Formula & Symmetry & Method & Remark & Mixing energy relative to FePtNi and FePtPd in the Cm structure [meV per atom] \\
\hline
intermetallic Fe$_4$Pt$_4$NiPd$_3$ & P1 & PBEsol & doubtful: it includes the strain energy of another functional's geometry & 17.66 \\